Calculated properties

Within DFT-PBEsol, VNiGe (P-6m2) (+4.5% shear strain between [0001] and [1-100]) (remark: doubtful: two programs disagree under PBEsol) is found to have an imaginary refractive index (589 nm) of 2.595.